1. Ti4CP2N (P-3m1): DFT (r2SCAN) N 2p orbital occupancy per atom 4.2, occupied N 2p band center relative to the Fermi level -5.13 eV
2. Bi4Au4Ba (P4_2/nmc): r2SCAN+rVV10 Ba 5p orbital occupancy per atom 6.0, occupied Ba 5p band center relative to the Fermi level -14.71 eV, Au 5d orbital occupancy per atom 9.7, occupied Au 5d band center relative to the Fermi level -4.85 eV, Bi 6s orbital occupancy per atom 1.9, occupied Bi 6s band center relative to the Fermi level -11.11 eV